First-principles data

Task: estimate the DFT (r2SCAN) result for Ag3Au12In (P-6m2).
Answer: ρλ along the worst axis 12.0 ×10⁻¹⁶ Ω m²

Q: What does DFT (r2SCAN) give for molybdenum(VI) oxide (P6₃/m, no. 176)?
A: The average electron effective mass is 6.30 m₀.

Q: What does r2SCAN+U give for BaMnO₂Cl (Cmcm, no. 63)?
A: The average net Bader charge per Ba atom is 1.63 e, the average net Bader charge per Mn atom is 1.72 e, the average net Bader charge per O atom is -1.26 e and the average net Bader charge per Cl atom is -0.83 e.

Task: estimate the DFT (r2SCAN) result for Zr3RhCu2 (Cmmm).
Answer: intraband plasma frequency 4.19 eV, vF,rms 3.57 ×10⁵ m/s, λ × ρ0 11.1 ×10⁻¹⁶ Ω m², lowest free-carrier plasma energy 3.33 eV, largest intraband plasma frequency 4.64 eV and ρλ product along the best axis 9.09 ×10⁻¹⁶ Ω m²

Task: estimate the r2SCAN+rVV10 result for Cs₄NaCuO₂Se (P4/mmm, no. 123).
Answer: average electron effective mass 0.47 m₀

Task: estimate the hybrid DFT (HSE06) result for C₈H₁₆FeN₄Na₂O₄S₂ (P2₁/c, no. 14).
Answer: calculated Eg 5.2 eV

Task: estimate the r2SCAN+rVV10 result for AgInTeS (Cc, no. 9).
Answer: elastic shear modulus 14.0 GPa, Young modulus 38.4 GPa, lateral contraction ratio ν 0.37, mass density 5.58 g/cm^3, incompressibility K 50.2 GPa and universal elastic anisotropy index 1.2

Task: estimate the r2SCAN shifted to the HSE06 gap result for magnesium sulfide (Pmmn, no. 59).
Answer: na(589 nm) 1.97, n (E ∥ b, λ = 589 nm) 2.00 and refractive index for 589 nm light polarised parallel to the c-axis 1.95
Measurements on MgS (B1, Fm-3m) find a refractive index of 2.271 (at 589 nm). Measurements on MgS (Fm-3m) find a refractive index of 2.268 (at 589 nm, 298 K).

Q: What does r2SCAN+rVV10 give for CsYZnSe₃ (Cmcm, no. 63)?
A: The Pugh ratio (K/G) is 1.52, the longitudinal wave velocity is 3.34 km s⁻¹, the transverse sound velocity is 1.98 km s⁻¹, the average speed of sound is 2.19 km s⁻¹, the Debye temperature is 211 K and the minimum lattice thermal conductivity is 0.42 W/m-K.

Q: What does r2SCAN+rVV10 shifted to the HSE06 gap give for Ag₂TiTe₃ (C2/m, no. 12)?
A: The calculated E_onset − Eg is 0.27 eV, the optical absorption edge at 10 μm⁻¹ (direct transitions only) is 1.06 eV, the α_dir(589 nm) is 33 per μm and the η_max of an ideal 0.5 μm thick solar cell (direct transitions only) is 16.3 %.

Q: What does DFT (r2SCAN) give for La₂CuGe₂ (C2/m, no. 12)?
A: The elastic stiffness C11 is 123 GPa, the elastic stiffness C12 is 40.7 GPa, the elastic stiffness C13 is 39.8 GPa, the elastic stiffness C22 is 130 GPa, the elastic stiffness C23 is 51.2 GPa and the elastic stiffness C33 is 134 GPa.

Task: estimate the hybrid DFT (HSE06) result for Rb₃Zn₂VF₉ (P-3m1, no. 164).
Answer: highest V on-site moment magnitude within atom-centered spheres 2.30 μ_B

Task: estimate the r2SCAN shifted to the HSE06 gap result for KV₅S₈ (Cm, no. 8).
Answer: n (E ∥ b, λ = 589 nm) 3.09, 589 nm refractive index for polarization 37° off the c-axis 3.08 and refractive index at 589 nm for light polarized at 52° to a 3.68

Task: estimate the r2SCAN+rVV10 result for Cs2CaSnBr6 (Fm-3m).
Answer: centre of gravity of the occupied Br 4p states with respect to the top of the valence band -2.07 eV

Q: What does DFT (r2SCAN) give for CaIrF₆·2H₂O (P2₁/c, no. 14)?
A: The me* along b is 44 m₀.

Task: estimate the DFT (r2SCAN) result for Ta₅Nb₂W (Pbam, no. 55).
Answer: Ta-5d N(EF) per eV per Ta atom 0.84, Nb-4d N(EF) per eV per Nb atom 0.96 and W-5d N(EF) per eV per W atom 0.60

Task: estimate the r2SCAN + SOC result for LaRhZn₄ (F-43m, no. 216).
Answer: VB spin splitting 29 meV and spin splitting of the conduction band 79 meV

Q: What does DFT (r2SCAN) give for Sc₂MnFeGe₂C (Cm, no. 8) (remark: metallic, and in good metals electrons carry most of the heat)?
A: The Pugh ratio (K/G) is 1.66, the longitudinal wave velocity is 5.94 km s⁻¹, the transverse sound velocity is 3.43 km s⁻¹, the average speed of sound is 3.81 km s⁻¹, the Debye temperature is 461 K and the minimum lattice thermal conductivity is 1.2 W/m-K.

Q: What does DFT (r2SCAN) give for Co₂RuInC (P4/mmm, no. 123)?
A: The ε2^inter(3 eV) is 11 and the ε2^inter(5 eV) is 13.

Task: estimate the DFT (r2SCAN) result for FrAuGa (Cmce).
Answer: λ at the reflectance dip 690 nm and dip reflectance 37 %

Q: What does DFT (r2SCAN) give for Y₂Ru₂Si₂B (C2/m, no. 12)?
A: The ε2^inter(0.5 eV) is 30, the ε2^inter(0.75 eV) is 21, the ε2^inter(1 eV) is 21, the ε2^inter(1.25 eV) is 19, the ε2^inter(1.5 eV) is 17 and the ε2^inter(2 eV) is 13.

Q: What does DFT (r2SCAN) give for Sc₅Ni₂ (C2/c, no. 15)?
A: The Vzz(Ni) is 6.89 ×10²¹ V/m², the Ni-site field-gradient asymmetry parameter is 0.79, the Ni quadrupolar coupling constant CQ (absolute value) is 27.0 MHz and the position of the highest-frequency peak in the nickel NQR spectrum is 14.8 MHz.

Task: estimate the DFT (r2SCAN) result for AgIn₃Sn₂ (Cmmm, no. 65).
Answer: tin 5s occupation number per atom 1.6, band center ε_5s − EF of occupied Sn states -6.68 eV, tin 5p occupation number per atom 2.4 and band center ε_5p − EF of occupied Sn states -3.22 eV

Q: What does r2SCAN+rVV10 give for tetragonal CsAuCl₃ perovskite?
A: The cesium 5p occupation number per atom is 6.0, the centre of gravity of the occupied Cs 5p states with respect to the top of the valence band is -7.28 eV, the gold 5d occupation number per atom is 9.3, the centre of gravity of the occupied Au 5d states with respect to the top of the valence band is -3.38 eV, the chlorine 3p occupation number per atom is 5.5 and the centre of gravity of the occupied Cl 3p states with respect to the top of the valence band is -2.83 eV.

Q: What does r2SCAN shifted to the HSE06 gap give for K₃SbBr₂F₆ (C2/m, no. 12)?
A: The optical absorption edge at 1 μm⁻¹ (direct transitions only) is 4.14 eV, the calculated E_onset − Eg is 0.41 eV, the optical absorption edge at 10 μm⁻¹ (direct transitions only) is 6.65 eV, the α_dir(589 nm) is 0.00 per μm and the η_max of an ideal 0.5 μm thick solar cell (direct transitions only) is 0.2 %.

Task: estimate the DFT (r2SCAN) result for Zr₈Mn (I4/mmm, no. 139).
Answer: ρλ along the worst axis 13.6 ×10⁻¹⁶ Ω m² and current spin polarisation P -41 %

Task: estimate the DFT (r2SCAN) result for silica (Pna2₁, no. 33).
Answer: valence-band separation Ev1 − Ev2 0.00 eV

Task: estimate the r2SCAN+U result for FeTi₄(PO₄)₆ (P-1, no. 2).
Answer: magnetic moment on the iron atom 3.56 μ_B

Task: estimate the DFT (r2SCAN) result for TbB₂C₂ (P4/mbm, no. 127).
Answer: elastic shear modulus 135 GPa, Young modulus 327 GPa, lateral contraction ratio ν 0.21, mass density 6.62 g/cm^3, incompressibility K 166 GPa and universal elastic anisotropy index 0.86

Task: estimate the DFT (r2SCAN) result for Ba₂Sr₂BiSbO (I4mm, no. 107).
Answer: r2SCAN band gap without spin-orbit coupling 0.82 eV

Task: estimate the DFT (r2SCAN) result for La₃Ga₅NbO₁₄ (C2, no. 5).
Answer: hole effective mass along [001] 6.9 m₀

Task: estimate the DFT (r2SCAN) result for α-dipotassium carbonate.
Answer: effective mass of electrons in the (001) plane 0.69 m₀ and effective electron mass in the c direction 0.49 m₀